ωB97M-V/SMD//B3LYP-D4 with no outer waters gives the aqueous species Hf(HPO$_4$)(H$_2$PO$_4$)(OH)$_3$(H$_2$O)²⁻ (distorted octahedral, singlet, ligand bound by 2 phosphoryl O, protonated at phosphoryl O ×3; ligand, in any protonation state: phosphate) a lowest Wiberg bond order from hafnium to the ligand's P-bound O of 0.48, a largest Hf–O(phosphoryl) Wiberg bond index of the ligand of 0.57, a lowest Hf–OH WBI of 0.61, a greatest Wiberg bond index from Hf to a hydroxido ligand of 0.84 and a WBI(Hf–OH₂) of 0.29.